Computed values

Calculations on BeAl2O4 in No. 62 with DFT-r2SCAN yield a bulk modulus of 237 GPa. Experimentally, it has a bulk modulus of 242 GPa (chrysoberyl, single crystal, isothermal, pressure derivative assumed 4, static compression).
Calculations on BeB2O4 in No. 9 with DFT-r2SCAN yield a bulk modulus of 245 GPa.
Calculations on Sr2Fe3RuSi4 in No. 129 with DFT-r2SCAN yield a bulk modulus of 63 GPa.
Calculations on Ag4Fe2Mo3O14 in R3m with r²SCAN+U yield a bulk modulus of 84 GPa.